GaAuTe2 in P1, #1 / PET-MAD-S 1.6 (machine-learned potential) / formation energy from the elements: -0.21 eV per atom
Al2Rh3Nb in P4/mmm, #123 / r2SCAN meta-GGA / formation energy from the elements: -0.96 eV per atom
Hf5S3Se5Te2 in P3m1 / vdW-DF-C09 (remark: doubtful: it includes the strain energy of another functional's geometry) / formation energy from the elements: -1.42 eV per atom
Zn2CuBS4 in I-4, #82 / SevenNet-l3i5 (machine-learned potential) / formation energy from the elements: -0.55 eV per atom
MoTaGe2Si2 in Amm2, #38 / AM05 / formation energy from the elements: -0.40 eV per atom
SrNaN in I4mm / DFT-LDA / formation energy from the elements: 0.07 eV per atom
Ru2AgCu5 in P4/mmm / MS1 / formation energy from the elements: 0.29 eV per atom
Li2AgPS4 in I-42m / PBEsol+D3(BJ) / formation energy from the elements: -0.77 eV per atom